DFT results

We ran LAK on r²SCAN geometries on an O atom (bonded to 1 In and 3 Zn; 3.93 Å from the defect) at an O vacancy with one H 3.6 Å away (charge -1; as H on metal; the missing O was bonded to 2 In and 1 Zn; the metals nearest to the vacant site are In at 1.6 Å, In at 2.1 Å, In at 2.2 Å, Zn at 2.6 Å and Zn at 3.1 Å) in amorphous In-Ga-Zn oxide (In:Ga:Zn = 3:1:1) (remark: such values missed their lab check; a learned potential made the glass; it may ionize in a larger cell; metals trap two of the electrons, and in HSE06 such forms are almost never as stable as charge +1; the sign means little, as η is near 1) and found that its ¹⁷O quadrupole coupling constant (C_Q) is 2.30 MHz.
We ran B3LYP-D4/C-PCM on the third transition state in the aqueous cleavage of the Ge-Ge bond of Ge(OH)3-GeH3 (a cluster model of germanium) by OH⁻ with N(CH3)4⁺ (3 further explicit waters, etchant at 1 mol/L, its parts already together, associative path; at this point: H transfer) and found that its Ge–Ge(leaving group) distance is 4.170 Å and its magnitude of the unstable-mode frequency is 1405 cm-1.
When the aqueous cleavage of the Ge-O bond of Ge(OH)3-OSiH3 (a cluster model of SiGe's oxide) by oxalic acid (3 additional explicit water molecules, 1 M etchant, associative pathway, not the lowest path found) is calculated with PBE0-D3(BJ)/SMD//B3LYP-D4 (remark: this method missed its lab check), the free energy of activation ΔG_act (25 °C, max. rise from reactants or any prior minimum) is 52.2 kJ mol⁻¹.
We ran rev-vdW-DF2 on a 6-layer WS2 stack with AbA CaC AbA BcB CaC AbA stacking (anion positions in capital letters, lowest atomic plane first) (remark: not checked against measurements) and found that its valence band edge E_v relative to the vacuum above the top surface is -5.453 eV and its conduction band edge E_c relative to the vacuum level on the upper side is -4.461 eV.
We ran rev-vdW-DF2 on the reaction CH3CH2I* → CH3CHI* + H* on Mo(110) precovered with 8.9 Cl per nm² (1.12 nm² cell) (remark: this method missed its lab check on clean surfaces' barriers; the layer rearranges into a higher form than its reference, and a lower one may exist) and found that its energy barrier for the surface reaction from the adsorbed initial state is 1.90 eV, its reverse activation barrier from the separately adsorbed products is 0.47 eV and its transition-state energy relative to the gas-phase reactant is 1.57 eV.
When N on O's site next to Sc on Hf's site in monoclinic HfO2 in P21/c (in its lowest form at each charge) is calculated with r2SCAN (remark: the spin is unsure; not checked against measurements), the relaxation volume of the defect with charge +2, electron chemical potential at the VBM is 1.5 Å³, the V_rel (q = +2, E_F = CBM) is 3.2 Å³, the biaxial strain coefficient of the formation energy ((001) plane, tensile strain positive) in charge state +2, Fermi energy at the valence-band maximum is -31 meV/% and the linear coefficient of E_f(ε) for uniaxial stress in the [100] direction, ε > 0 in tension, charge state +2, ε_F at the VBM is -23 meV/%.
We ran rev-vdW-DF2 on Ir(MeCp)(cod) adsorbed on Ir(111) precovered with 3.7 N per nm² (1.61 nm² cell, cod: 1,5-cyclooctadiene) and found that its nearest surface Ir distance from adsorbate C is 2.26 Å, its maximum Ir–C bond distance in the adsorbate is 2.37 Å and its largest C-C bond length inside the adsorbate is 1.54 Å.
When SiH3(NMe2) adsorbed on bare Ru(10-10) (coverage 1.09 per nm², reacted: split into SiC2H6N (on Ru) and 3 × H (on Ru), 3 Si-H bonds opened) is calculated with r²SCAN+rVV10, the dispersion component of the adsorption energy from the nonlocal correlation functional is -0.54 eV.
We ran HSE06 on an interstitial iron atom (Fe_i) in gamma-InSe (remark: a lower state may be missing; less sure for a partly filled d or f shell; this method missed its lab check) and found that its trap level E_t − E_v (1+/2+) is 0.68 eV and its trap depth E_c − E_t (1+/2+) is 0.46 eV.
We ran r²SCAN with HSE06 band edges on vanadium (V, which isn't a vacancy) on Ta's site in ferroelectric LiTaO3 in R3c (in the growth that favours it most, with chemical potentials relative to the elements of -6.2 eV for V and -8.15 eV for Ta) (remark: not checked against measurements) and found that its formation energy at the VBM for charge state +4 is -3.52 eV, its formation energy at the VBM for charge state +3 is -2.70 eV, its formation energy at the VBM for charge state +2 is -1.61 eV, its formation energy at the VBM for charge state 0 is 0.67 eV, its formation energy at the VBM for charge state -1 is 3.99 eV and its formation energy at the VBM for charge state -2 is 7.71 eV.
We ran RPBE on rescaled r²SCAN geometries on a free-standing [100] NW (diameter 1.29 nm) of Al3Ti in I4/mmm, #139 (D022, Al24Ti8 per repeat unit, i.e. 32 atoms) and found that its density of states at the Fermi level is 0.672 states/(eV atom).
We ran HSE06 at r²SCAN's lattice on Ga on Si's site next to interstitial O in 4H-SiC in P63mc (4H polytype, charge 0, Cs symmetry) and found that its O-C bond distance at the defect site is 1.353 Å.
We ran r²SCAN+rVV10 on the reaction Si-O + HBr → Si-Br + H-O of one molecule with one Si-O bond in borophosphosilicate glass (Si28B6P4O75, B:P:Si = 3:2:14) (attack at Si 4-fold coordinated by O, leaving O linked to 1 B and 1 Si with a 140° bond angle, one 1.6 Å bond chosen for low product energy) (remark: this method missed its lab check on reaction energies; the glass is a bond-switching model) and found that its reaction free energy ΔG (T = 25 °C, p = 1 bar for each gas) is 0.43 eV, its reaction free energy ΔG (T = 400 °C, p = 1 bar for each gas) is 1.02 eV and its reaction free energy ΔG (T = 900 °C, p = 1 bar for each gas) is 1.79 eV.
When a Ga atom (bonded to 4 O; 2.70 Å from the defect) at an O vacancy (charge 0; the missing O was bonded to 1 In and 2 Ga; nearest metals Ga at 1.4 Å, In at 2.0 Å, Ga at 2.7 Å, Ga at 2.9 Å and Ga at 3.3 Å) in non-crystalline In-Ga oxide of metal composition In:Ga = 1:5 is calculated with LAK on r²SCAN geometries (remark: such values missed their lab check; a learned potential made the glass), the C_Q(⁷¹Ga) is 19.2 MHz.
When Mn at the Ir(111)/N-terminated wurtzite AlN(000-1) coincidence interface (A = 0.77 nm² per solute, coincidence lattice of 4:3 surface meshes, azimuthal rotation 30°, AlN strained by 1% and 1%) is calculated with RPBE (remark: the same calculation in r2SCAN missed its lab check; an idealized interface, with no sites tried inside the AlN; the fracture surfaces are metastable; includes a transfer of charge that parted faces wouldn't have), the Rice-Wang change in work of separation per solute atom, solute on the AlN fracture surface (negative if embrittling) is -0.85 eV.
We ran r²SCAN+rVV10 on the band of the Si-Si stretch of SiH bonded to two Cl and Si (mixed with the symmetric Si-Cl stretch of Cl bonded to Si; motion of the slab's own bonds; one mode per cell) at the reacting site after the step SiH2Cl2(g) → SiHCl2* + H* (at the two atoms of one dimer (bare Si and bare Si)) on Si(001)-2×1 surface without adsorbates (2.4 nm² supercell) (remark: not checked against measurements; the product may have lower forms) and found that its IR band intensity per simulation cell (electric field along the surface normal) is 6.6 km/mol.
When a defect pair of aluminum replacing zirconium and nitrogen replacing oxygen (Al_Zr–N_O) in ordered Hf0.5Zr0.5O2 in Pc, #7 (C1-symmetry defect of charge +3 at a 3-fold coordinated oxygen site, polar orthorhombic structure with alternating (001) layers of hafnium and zirconium) is calculated with PBEsol at r²SCAN's lattice, the interatomic distance d_N–O from the defect N, averaged over 2 adjacent O atoms is 1.348 Å and the interatomic distance d_Al–O from the defect Al, averaged over 3 adjacent O atoms is 1.836 Å.
When Ag on Ge's site in cristobalite-like GeSe2 in I-42d is calculated with HSE06 (remark: this charge state isn't settled), the d_NN(Ag–Se) at q = 0 is 2.49 Å, the displacement of Ag from the lattice site in charge state 0 is 1.87 Å, the d_NN(Ag–Se) at q = -1 is 2.49 Å, the displacement of Ag from the lattice site in charge state -1 is 1.72 Å, the d_NN(Ag–Se) at q = -2 is 2.56 Å and the displacement of Ag from the lattice site in charge state -2 is 0.03 Å.
When the reaction CH3* + H* → CH4(g) (recombinative desorption) at two bonded surface atoms (Ga-CH3 and As-H) on otherwise clean GaAs(110) under +1.5% in-plane strain (surface cell area 1.39 nm²) is calculated with HSE06-D3(BJ)//r²SCAN+rVV10 (remark: not checked against measurements), the energy change of reaction, final state = separated products is -0.06 eV, the ΔE_r to the adsorbed product state, prior to desorption is -0.28 eV and the ΔE_des of the gaseous product is 0.23 eV.
We ran harmonic transition-state theory on optB88-vdW//rev-vdW-DF2 on the reaction Ti(N(CH3)2)2Cl2* → Ti(N(CH3)2)Cl2* + N(CH3)2* on Si-terminated C54-TiSi2(111) precovered with 7.3 CH3 per nm² (1.36 nm² cell) (remark: the same calculation in rev-vdW-DF2 missed its lab check on clean surfaces' barriers; the layer has a lower arrangement that the search missed; the surface itself rearranges; counts from the reactant's rearranged layer; the top may be too high, as its layer is in a higher form than the reactant's; may include a further rebuilding of the surface; a lower path, on which other bonds change too, may exist; may be too fast, as any rise to the separated fragments isn't counted) and found that its log₁₀ of the reaction probability per gas-surface collision at 300 °C, without blocking by the layer is -32.6.
When PH3 adspecies on the Al termination of Ni2Al3(10-11) is calculated with r²SCAN+rVV10//rev-vdW-DF2 (remark: the same calculation in rev-vdW-DF2 missed its lab check on binding energies), the Gibbs adsorption energy within the harmonic approximation at 200 °C and 10 Pa is 0.32 eV, the Gibbs adsorption energy within the harmonic approximation at 300 °C and 10 Pa is 0.54 eV and the Gibbs adsorption energy within the harmonic approximation at 400 °C and 10 Pa is 0.75 eV.
When interstitial N in Pd2Al3 in P-3m1 (having pushed one Pd off its site) is calculated with r2SCAN, the Ω_rel (supercell size: 180 sites) is 1.7 Å³, the distance from the point-defect atom to the closest aluminum atom is 1.86 Å and the Q_Bader(N), defect atom is -2.50 e.
We ran B3LYP-D4/C-PCM on the second intermediate in the aqueous oxidation of the Ge-Ge bond of Ge(OH)F2-GeH3 (a cluster model of germanium) by H2O2 (3 further explicit waters, etchant at 1 mol/L, multistep oxidation; at this point: with the bond broken and nothing in its place) and found that its Ge–Ge(leaving group) distance is 6.168 Å.
We ran optB88-vdW//rev-vdW-DF2 on the reaction Al(C2H5)3Cl* + ZrCpCl2* → Zr(C2H5)CpCl2* + Al(C2H5)2Cl* on Al-terminated D023-ZrAl3(110) (remark: the same calculation in rev-vdW-DF2 missed its lab check; further bonds break past the saddle) and found that its E_TS − E_IS, with the reactants adsorbed separately as the initial state is 1.28 eV.